We ran r²SCAN on tetragonal Cu2 Pd1 Zn5 (I4/mmm) and found that its bulk modulus B is 133 GPa. When tetragonal Ba2 Cu1 Mg1 Pt2 (P-4m2) is calculated with PBEsol, the bulk modulus B is 44 GPa.